{"compound": "wurtzite GaN", "space_group": "P63mc", "system": "interstitial Ir, charge +2, spin 1/2, about Cs symmetry, nucleus: Ga with 4 N at 1.90 to 1.92 Å, 3.49 Å from the atom with the most spin", "method": "PBEsol on HSE06 geometries", "remark": "this charge is never the stable one; the isotropic part lacks core polarization", "⁶⁹Ga isotropic hyperfine coupling [MHz]": 12.2, "dipolar hyperfine coupling T(⁶⁹Ga) (A∥ = A_iso + 2T) [MHz]": 5.60}